Simulation summary

When the etch step (*CH2)2(*O)SiF + HF(g) → (*CH2)(*O)SiF2 + *CH3 (HF breaking the Si-C back bond; CH2 in place of two of the site's O neighbours) on α-cristobalite SiO<sub>2</sub>(101) with 4.9 Q3 silanols per nm² (in-plane supercell area: 1.63 nm2) is calculated with transition-state theory on RPBE//r2SCAN+rVV10 (remark: r2SCAN+rVV10 missed its lab check on barriers), the log10 of the rate of crossing the barrier in s⁻¹ (from the gas at 1 Torr, per free site, 25 °C) is -29.6, the log10 of the rate of crossing the barrier in s⁻¹ (from the gas at 1 Torr, per free site, 250 °C) is -15.9, the log10 of the rate of crossing the barrier in s⁻¹ (from the gas at 1 Torr, per free site, 600 °C) is -8.5, the log10 of the rate constant of crossing the barrier in s⁻¹ (from the adsorbed state, 25 °C) is -25.0, the log10 of the rate constant of crossing the barrier in s⁻¹ (from the adsorbed state, 250 °C) is -9.1 and the log10 of the rate constant of crossing the barrier in s⁻¹ (from the adsorbed state, 600 °C) is -0.6.
When the etch step H2O2(g) → H2O (near the surface, with no covalent bond to it) + O (on its neighbour Si and the site's own Si), with the surface's Si-Si (the named bond) parted (the first reaction of H2O2 near the Si-Si back bond of (*Si)2Si(OH)2; once the site has reacted with 1 H2O) on Si(100)-(2×1), with one H on each dimer atom (1.18 nm² cell) is calculated with transition-state theory on r2SCAN+rVV10 (remark: this method missed its lab check on barriers; another bond may react more easily), the log10 of the rate of crossing the barrier in s⁻¹ (from the gas at 1 Torr, per free site, 25 °C) is -0.9, the log10 of the rate of crossing the barrier in s⁻¹ (from the gas at 1 Torr, per free site, 250 °C) is 0.0, the log10 of the rate of crossing the barrier in s⁻¹ (from the gas at 1 Torr, per free site, 600 °C) is 0.6, the log10 of the rate constant of crossing the barrier in s⁻¹ (from the adsorbed state, 25 °C) is 1.4, the log10 of the rate constant of crossing the barrier in s⁻¹ (from the adsorbed state, 250 °C) is 6.0 and the log10 of the rate constant of crossing the barrier in s⁻¹ (from the adsorbed state, 600 °C) is 8.6.